First-principles data

YTi2Al4 in I4/mmm | r2SCAN | V/N 18.3 Å^3/atom
InScN2 in P-3m1, in the unit cell of GaScN2 | HLE16 (remark: doubtful) | hole eff. mass (directional harmonic avg.) 1.091 m_e
AuCuFe2O4 in P-6m2, -2.4% biaxial strain parallel to (0001) | r2SCAN | unit-cell edge length a 2.959 Å | c-axis length 12.07 Å | crystal density 7.915 g cm⁻³ | mean NN distance 1.952 Å | minimum distance from Au to its nearest neighbors 2.061 Å | d_max from Au to its first coordination shell 2.061 Å
AlGaTeSSe in Pc, +1.12% shear deformation between [100] and [010] | HSE06 | calculated bandgap 2.79 eV
Hf4CN3 in Cmmm | HSE06 (remark: doubtful: it includes the strain energy of another functional's geometry) | ΔHf -1.75 eV/atom
ZrTiS6 in P-1 | r2SCAN | calculated bandgap 0.95 eV
NiAu2 in C2/m | EAM (force field) | V/N 15.1 Å^3/atom
C8H24Al2N2 in P2_1/c | DD-RSH-CAM | calculated bandgap 8.91 eV
Ag2SnSe2Te in Cmc2_1, under 1 GPa | MACE-MPA-0 (machine-learned potential) | V/N 29.8 Å^3/atom
Ti2Au4Cd3 in P-3m1 | PBEsol | V/N 17.6 Å^3/atom
Ag2MgSiSeTe3 in Cm | PBEsol | bulk modulus 48 GPa
IrNi5 in P-62m | HSEsol (remark: doubtful) | V/N 11.4 Å^3/atom
K2RuCl6 in P-3m1 | r2SCAN | magnetization M 0.22 Bohr magnetons per atom
NbMoWReSe8 in Pmm2 | r2SCAN+D3(BJ) | V/N 20.5 Å^3/atom
MgZnGa in P6_3/mmc | HSE06 | V/N 17.9 Å^3/atom
Cd6Ni2Pt in P-3m1 | MACE-MPA-0 (machine-learned potential) | elastic stiffness constant C11 126.6 GPa | elastic stiffness constant C12 80.03 GPa | elastic stiffness constant C13 47.85 GPa | elastic stiffness constant C33 113.6 GPa | elastic stiffness constant C44 8.44 GPa
Hf2Zr2S7Se in P3m1 | r2SCAN+rVV10 | median optical transition energy 4.438 eV
Pt2TaS6 in C2/m | r2SCAN+rVV10 | DOS near EF (about ±0.2 eV) 0.572 states/eV per atom
Hf3NiO in Cmcm | PET-OMAD-S (machine-learned potential) | lowest q = 0 optical phonon frequency ν_opt (minus sign if imaginary) 81.65 1/cm
NdAs2O4Cl in P4/mmm | r2SCAN | maximum atom-resolved spin moment 2.672 μB
Fe2MnPd in Fm-3m | HSE06 | DOS near EF (about ±0.2 eV) 0.451 states/eV per atom | near-EF spin polarization -50.10 % | maximum atom-resolved spin moment 3.803 μB
CaMg5Se6 in C2/m, +1.6% biaxial strain parallel to (100) | PET-MAD-S 1.6 (machine-learned potential) | V/N 21.9 Å^3/atom
V3SSe5 in Cm | rev-vdW-DF2 | V/N 19.4 Å^3/atom
C5FeSe5 in C2/c, +2% biaxial strain in the (100) plane, other dimensions held | HSE06 | calculated min. direct gap 2.437 eV | hole eff. mass (directional harmonic avg.) 1.116 m_e